First-principles data

When the (001) surface of MgLa2 (Cmcm) (8.6 Å film) is calculated with DFT (r2SCAN) (remark: doubtful: the cells may differ in a second way, such as a distortion that only some of them made, so their differences needn't come from the stated change), the WF is 3.10 eV.

When the (101) surface plane of W4VNb5 (P4/mmm) (6.3 Å thick) is calculated with HISS, the WF is 3.75 eV.